DFT results

When hexagonal Sr2Au2BiP in P-6m2, hexagonal is calculated with r²SCAN+rVV10, the electron occupation of the 5d subshell per gold atom is 9.7, the centre of gravity of the occupied Au 5d states with respect to the Fermi energy is -5.24 eV, the electron occupation of the 6s subshell per bismuth atom is 1.8, the centre of gravity of the occupied Bi 6s states with respect to the Fermi energy is -11.64 eV, the electron occupation of the 6p subshell per bismuth atom is 4.4 and the centre of gravity of the occupied Bi 6p states with respect to the Fermi energy is -3.02 eV.

We ran r²SCAN+rVV10 on C36H30Cl4O2P2Ti in P-1 and found that its average Bader volume of Ti is 7.7 Å^3, its average Bader volume of H is 6.8 Å^3, its average Bader volume of C is 12.0 Å^3, its average Bader volume of P is 5.0 Å^3, its average Bader volume of O is 15.2 Å^3 and its average Bader volume of Cl is 32.1 Å^3.